| crystal | space group | system | method | remark | result |
|---|---|---|---|---|---|
| HfNbV2N4 | P3m1 | - | HSE | doubtful: the average over energy may be far from the value at the Fermi level itself, and can even change the other way | near-Fermi-level density of states (DOS, window half-width ≈ 0.2 eV) 0.181 states/eV per atom |
| InAl2 | #12 | - | r²SCAN | - | near-Fermi-level density of states (DOS, window half-width ≈ 0.2 eV) 0.404 states/eV per atom; avg. Fermi velocity v_F 12.28 10⁵ m/s |
| AgLaYAl | #216 | - | r²SCAN | - | near-Fermi-level density of states (DOS, window half-width ≈ 0.2 eV) 0.839 states/eV per atom; avg. Fermi velocity v_F 2.335 10⁵ m/s; direction-averaged Drude plasma frequency 2.049 eV; product of resistivity and electron mean free path, averaged over directions 24.72 10⁻¹⁶ Ω m² |
| TiPd7 | I4/mmm | +2.4% biaxial strain in the (100) plane, other dimensions held | HSE | - | near-Fermi-level density of states (DOS, window half-width ≈ 0.2 eV) 0.462 states/eV per atom; elastic strain energy 18.97 meV per atom; direction-averaged in-plane stress σ_ip (positive for tension) 7.936 GPa |
| Nb8Tl | #69 | on the lattice of Nb8Al | mBEEF | - | near-Fermi-level density of states (DOS, window half-width ≈ 0.2 eV) 0.859 states/eV per atom |
| PtNi2 | Cmcm | - | HSE03 | - | near-Fermi-level density of states (DOS, window half-width ≈ 0.2 eV) 0.345 states/eV per atom; spin polarization around the Fermi energy -20.84 %; largest local spin magnetic moment μ_spin 1.179 Bohr magnetons |
| MoPt2-type VPt2 | - | -0.75% biaxial strain in the (010) plane | r2SCAN+SOC | - | near-Fermi-level density of states (DOS, window half-width ≈ 0.2 eV) 0.654 states/eV per atom; avg. Fermi velocity v_F 4.750 10⁵ m/s; elastic strain energy 1.761 meV per atom; direction-averaged in-plane stress σ_ip (positive for tension) -2.538 GPa |
| Nb3Ru | #71 | - | HSE | - | near-Fermi-level density of states (DOS, window half-width ≈ 0.2 eV) 0.460 states/eV per atom; avg. Fermi velocity v_F 6.310 10⁵ m/s |